{"compound": "Hf3Fe2Cu", "space_group": "P4/mmm, No. 123", "method": "MACE-MPA-0 (machine-learned potential)", "enthalpy of formation [eV/atom]": -0.3}
{"compound": "HfTa2Cu3Zn6", "space_group": "Cmm2, No. 35", "method": "HSE06", "remark": "doubtful: it includes the strain energy of another functional's geometry", "enthalpy of formation [eV/atom]": 0.0}
{"compound": "InGaSb2", "space_group": "Cmmm", "method": "mBEEF", "remark": "doubtful: it includes the strain energy of another functional's geometry", "enthalpy of formation [eV/atom]": 0.1}
{"compound": "Ge5C", "space_group": "Fmmm", "method": "SG4", "remark": "doubtful: it includes the strain energy of another functional's geometry", "enthalpy of formation [eV/atom]": 0.6}
{"compound": "Ca6In2O", "space_group": "Fm-3m, No. 225", "method": "LDA", "remark": "doubtful: it includes the strain energy of another functional's geometry", "enthalpy of formation [eV/atom]": -1.0}
{"compound": "CrB-type YGe", "method": "MACE-MPA-0 (machine-learned potential)", "enthalpy of formation [eV/atom]": -0.9}
{"compound": "ZrTaSe2Te2", "space_group": "P-3m1, No. 164", "method": "HSE06+D3(BJ)", "enthalpy of formation [eV/atom]": -1.0}
{"compound": "Y2AlInN4", "space_group": "Cmmm", "method": "PET-OMAD-S (machine-learned potential)", "enthalpy of formation [eV/atom]": -1.0}
{"compound": "ordered Sn0.5Si3.5C", "space_group": "Cm, No. 8", "method": "PBEsol", "enthalpy of formation [eV/atom]": 0.3}
{"compound": "Hf7Te", "space_group": "Fm-3m, No. 225", "method": "AM05", "remark": "doubtful: it includes the strain energy of another functional's geometry", "enthalpy of formation [eV/atom]": -0.1}
{"compound": "NbAu2", "space_group": "P6/mmm", "method": "optB86b-vdW", "enthalpy of formation [eV/atom]": -0.2}
{"compound": "MoRuCu", "space_group": "I4mm, No. 107", "method": "RPA@r²SCAN", "enthalpy of formation [eV/atom]": 0.2}